First-principles data

HfSeH2 (R3m, no. 160)
functional: HISS
calculated VBM–CBM gap: 1.54 eV

ZrTiAu (Imma, no. 74)
functional: HSE
calculated VBM–CBM gap: 0.00 eV

sinoite (Si2N2O)
functional: DFT-LDA
calculated VBM–CBM gap: 4.99 eV

3R-LaCuO2
functional: WC
calculated VBM–CBM gap: 2.44 eV

YNi3ZnAl (P2/m, no. 10), lattice fixed to that of CaNi3ZnAl
functional: HSE12s+SOC
calculated VBM–CBM gap: 0.00 eV

CsPdO6Br (P312, no. 149), lattice fixed to that of CsPdO6I
functional: r²SCAN
calculated VBM–CBM gap: 1.55 eV

Li2PbF6 (P-31m, no. 162)
functional: RS-DDH
calculated VBM–CBM gap: 7.30 eV

AgGaSeTe (Cc), at 6 GPa
functional: r²SCAN
calculated VBM–CBM gap: 1.08 eV

Al5Sb3As2 (Cm, no. 8)
functional: BEEF-vdW
calculated VBM–CBM gap: 1.15 eV

Na2Pd3O4 (Immm, no. 71), +2% strain applied along the [001] axis
functional: r²SCAN
calculated VBM–CBM gap: 0.56 eV

Cs2CaI4 (I4/mmm, no. 139)
functional: DFT-LDA
calculated VBM–CBM gap: 3.50 eV

As2TlO4F (C2/m)
functional: HSE
calculated VBM–CBM gap: 2.09 eV

RbVBr6 (C2/m, no. 12)
functional: HSE
calculated VBM–CBM gap: 1.38 eV

MnAu2 (Immm, no. 71), lattice fixed to that of MnPt2
functional: PBEsol+DMFT
calculated VBM–CBM gap: 0.00 eV

NaKH2 (R3m, no. 160)
functional: r²SCAN
calculated VBM–CBM gap: 3.31 eV

Mg2LaTaO6 (R-3)
functional: HSE
calculated VBM–CBM gap: 5.95 eV

Ag2Al2TeSe3 (C2, no. 5)
functional: GW (G0W0 from r²SCAN)
calculated VBM–CBM gap: 2.36 eV

Cd2HgMgS4 (R3m, no. 160)
functional: r²SCAN
calculated VBM–CBM gap: 1.15 eV

CaAg2In (Fm-3m, no. 225)
functional: LDA+SOC
calculated VBM–CBM gap: 0.00 eV

Sc3Hf2ZrP6 (C2/m, no. 12)
functional: HSE
calculated VBM–CBM gap: 0.00 eV

Pb2Sb2O4BrCl (Amm2)
functional: GGA-PBEsol
calculated VBM–CBM gap: 1.82 eV

NbCd2Ag (P4/mmm)
functional: WC
calculated VBM–CBM gap: 0.00 eV

Cu3WAs2 (P-4m2, no. 115)
functional: r²SCAN+SOC
calculated VBM–CBM gap: 0.00 eV

SnZnSe2 (P63mc, no. 186)
functional: sX-LDA
calculated VBM–CBM gap: 0.77 eV